First-principles data

Formula & System & Functional & Remark & Isotropic hyperfine coupling constant of ¹⁷⁷Hf [MHz] & Axial part (A∥ − A$_{iso}$)/2 of the ¹⁷⁷Hf hyperfine tensor [MHz] \\
\hline
monoclinic hafnium oxide & $\mathrm{Ba_{Hf}}$-$\mathrm{Sn_{Hf}}$, charge -1, spin 1/2, about C1 symmetry, nucleus: Hf with 8 O at 2.05 to 2.85 Å, 2.14 Å from the atom with the most spin & DD-PBE0 on HSE06 geometries & the isotropic part lacks core polarization & -10.1 & -0.51 \\